Simulation summary

formula & case & functional & remark & ε(0/-1) − E$_{VBM}$ (monolayer MoS$_2$) [eV] \\
\hline
(V_S + 2F) defect near the interface of amorphous HfO$_2$ with a MoS$_2$ monolayer & 1.5 Å inside the MoS$_2$ monolayer, measured from interface 1 & r²SCAN+rVV10 & one site in one model; the same calculation in HSE06 missed its lab check & 1.30 \\